Calculated properties

rock-salt hafnium carbide (001) (Fm-3m), 4.6 Å thick film / GGA-PBE / density of states within about 0.2 eV of the Fermi level 0.128 states/eV per atom
WGeSi (110) (I4mm), 11.5 Å thick film / GGA-PBE (remark: doubtful) / density of states within about 0.2 eV of the Fermi level 0.583 states/eV per atom